Computed values

At the HSE06 on r2SCAN geometries level, an O atom (bonded to 1 In and 3 Zn; 3.75 Å from the defect) at an O vacancy (charge +2; the missing O was bonded to 1 In, 1 Ga and 1 Zn; nearest metals In at 2.6 Å, Zn at 2.9 Å and Zn at 3.4 Å) in amorphous InGaZnO4 of low density (5.24 g/cm³) (remark: such values missed their lab check; a learned potential made the glass; includes a lasting rearrangement of the glass) shows a ¹⁷O quadrupolar coupling constant C_Q of 2.10 MHz.
At the HSE06 level, a pair made of the O self-interstitial and the O self-interstitial in corundum (alumina) (charge +2, spin 1, about C1 symmetry, nucleus: O with 3 Al at 1.86 to 2.16 Å and 1 O at 2.07 Å, with the most spin) shows an isotropic ¹⁷O hyperfine constant A_iso of -26.8 MHz, an anisotropic ¹⁷O hyperfine coupling constant b (A∥ = a + 2b) of -53.6 MHz, a ¹⁷O quadrupolar coupling constant CQ of -10.4 MHz, an electric field gradient asymmetry parameter of 0.37, an integrated spin magnetization in the atom's Voronoi volume of 0.671 electrons and a net s-electron spin within the atom's projector augmented-wave sphere of 0.011 electrons.